Calculated properties

compound & system & theory & remark & result \\
\hline
non-crystalline InGaZnO$_{4}$ & O atom (bonded to 2 In and 1 Ga; 2.73 Å from the defect) at an O vacancy holding one H (charge -1; as H on metal; the missing O was bonded to 3 In and 1 Zn; nearest metals In at 2.1 Å, In at 2.1 Å, In at 2.4 Å, Zn at 2.4 Å and Zn at 3.0 Å) & r²SCAN & such values missed their lab check; a learned potential made the glass; it may ionize in a larger cell; metals trap two of the electrons, and in HSE06 such forms are almost never as stable as charge +1 & quadrupole coupling C_Q of ¹⁷O 4.07 MHz; field-gradient asymmetry η 0.26 \\
amorphous gallium-zinc oxide (5:1 Ga:Zn) & O atom (bonded to 3 Ga; 3.35 Å from the defect) at an O vacancy holding one H (charge +1; as H on metal; the missing O was bonded to 2 Ga and 1 Zn; nearest metals Ga at 2.0 Å, Ga at 2.0 Å, Zn at 2.6 Å, Ga at 3.1 Å and Ga at 3.3 Å) & LAK on r2SCAN geometries & such values missed their lab check; a learned potential made the glass & quadrupole coupling C_Q of ¹⁷O 4.72 MHz \\
amorphous 1:4:1 indium-gallium-zinc oxide & O atom (bonded to 2 Ga and 1 Zn; to 2 Ga without the defect; 3.26 Å from the defect) at interstitial H (charge -1; as a hydroxyl; nearest metals Ga at 2.2 Å, Ga at 2.7 Å, Ga at 2.7 Å, Ga at 2.8 Å and In at 3.0 Å) & HSE06 on r2SCAN geometries & such values missed their lab check; a learned potential made the glass; metals trap two of the electrons, and in HSE06 such forms are almost never as stable as charge +1; includes a lasting rearrangement of the glass & quadrupole coupling C_Q of ¹⁷O 5.18 MHz \\
amorphous indium-gallium oxide (2:1 In:Ga) & O atom (bonded to 3 In and 1 Ga; 3.75 Å from the defect) at an O vacancy holding one H (charge +1; as H on metal; the missing O was bonded to 4 In; nearest metals In at 2.1 Å, In at 2.1 Å, In at 2.4 Å, In at 2.5 Å and Ga at 3.4 Å) & LAK on r2SCAN geometries & such values missed their lab check; a learned potential made the glass & quadrupole coupling C_Q of ¹⁷O 1.90 MHz \\
amorphous 3:1:1 indium-gallium-zinc oxide & O atom (bonded to 3 In and 1 Zn at 1.97 to 2.25 Å), defect-free, quenched sample 5 & LAK on r2SCAN geometries & such values missed their lab check; a learned potential made the glass & quadrupole coupling C_Q of ¹⁷O 1.53 MHz \\
amorphous 1:3:2 indium-gallium-zinc oxide & O atom (bonded to 1 In and 2 Ga; 2.77 Å from the defect) at an O vacancy (charge +2; the missing O was bonded to 1 In and 2 Ga; nearest metals Ga at 2.4 Å, In at 2.5 Å, Ga at 2.5 Å, Zn at 2.9 Å and Zn at 3.3 Å) & r²SCAN & such values missed their lab check; a learned potential made the glass & quadrupole coupling C_Q of ¹⁷O 5.97 MHz; field-gradient asymmetry η 0.25 \\
amorphous 3:2:1 indium-gallium-zinc oxide & O atom (bonded to 2 In and 2 Ga at 1.87 to 2.46 Å), defect-free, quenched sample 3 & LAK on r2SCAN geometries & such values missed their lab check; a learned potential made the glass; the sign means little, as η is near 1 & quadrupole coupling C_Q of ¹⁷O 3.25 MHz \\
non-crystalline Ga$_{2}$O$_{3}$ & O atom (bonded to 3 Ga; 2.81 Å from the defect) at an O vacancy holding two H (charge 0; as two H on metals; the missing O was bonded to 3 Ga; nearest metals Ga at 1.7 Å, Ga at 2.1 Å, Ga at 2.9 Å, Ga at 3.2 Å and Ga at 3.5 Å) & r²SCAN & such values missed their lab check; a learned potential made the glass & quadrupole coupling C_Q of ¹⁷O 5.95 MHz; field-gradient asymmetry η 0.33 \\